DFT results

compound & symmetry & case & theory & relative Se-p weight at the valence band edge of the isolated layer [%] & proportion of tin s states at the top of the valence band of a free-standing single layer [%] & relative Sn-p weight at the valence band edge of the isolated layer [%] & relative Bi-s weight at the conduction band edge of the isolated layer [%] & Bi p contribution to the monolayer conduction band minimum [%] & relative S-s weight at the conduction band edge of the isolated layer [%] \\
\hline
Sn2Bi2Se2S3 & P-3m1, trigonal & orbitals: Bi S Se Sn & r2SCAN+rVV10 & 12 & 21 & 8 & 1 & 33 & 17 \\